{"compound": "bare CoSi2(111), ending in a Si-Co-Si trilayer", "system": "surface Co atom (bonded to 7 Si, and to Cl of the adsorbate; 0.5 Å below the adsorbate-free surface's top heavy atom) beside reacted Si2Cl6 (split into Cl5Si2 (on Co) and Cl (on Co and Si)), coverage 0.91 per nm²", "method": "r²SCAN on r²SCAN+rVV10 geometries", "remark": "other products may be lower", "Bader charge of Co (ground state) [e]": -0.77, "Bader charge of Co (with the core hole, counting its charge) [e]": -0.53}